| Compound | Symmetry | Method | Stiffness coefficient c11 [GPa] | Stiffness coefficient c12 [GPa] | Stiffness coefficient c13 [GPa] | Stiffness coefficient c22 [GPa] | Stiffness coefficient c23 [GPa] | Stiffness coefficient c33 [GPa] |
|---|---|---|---|---|---|---|---|---|
| Ca2(C2O4)Cl2·2H2O | C2/m | DFT (r2SCAN) | 148 | 41.9 | 23.2 | 99.0 | 20.1 | 58.5 |